According to SOGGA, a (001) film of Mg5TiIr6 (about 13 Å thick ({110} on the underlying cubic axes), with Cd for the outermost Mg) has a WF of 4.27 eV. According to SCAN+rVV10, the (110) surface of Ba4SbBr5 (C2/m) (19.0 Å film) has an ionization potential of 4.04 eV. At the r2SCAN level, a (100)-oriented tetragonal BaPdGe3 surface (I4mm, #107) (d_slab = 9.1 Å) shows a surface energy σ of 0.74 J m⁻². According to HSE06, In3AlAs4 (P-4m2) has a computed largest eigenvalue gap in the neighborhood of the Fermi level of 0.878 eV and a computed E_gap (HOMO-LUMO) of 0.878 eV. At the HSE06 level, a (010)-oriented monoclinic MgCdSe2 surface (Cm, #8) (d_slab = 8.5 Å) shows a computed VBM–CBM gap of 2.94 eV. At the WC level, tetragonal Fe2NiPt (P4/mmm, #123) shows a density of states within about 0.4 eV of the Fermi energy of 0.838 states/eV per atom, a spin polarisation in the vicinity of the Fermi level of -18.73 % and a maximum local spin moment of 2.709 Bohr magnetons. According to optB88-vdW, a (100)-oriented orthorhombic Pt3Si surface (d_slab = 13.8 Å) (remark: doubtful: it includes the strain energy of another functional's geometry) has a surface energy σ of 1.89 J m⁻². According to vdW-DF3-opt2, monoclinic Zr2TeSe3 (Cm, #8) has a density of states within about 0.4 eV of the Fermi energy of 0.342 states/eV per atom and an alloy formation enthalpy from the C2/m parent compounds ZrTe2 and ZrSe2 of 50.32 meV/atom.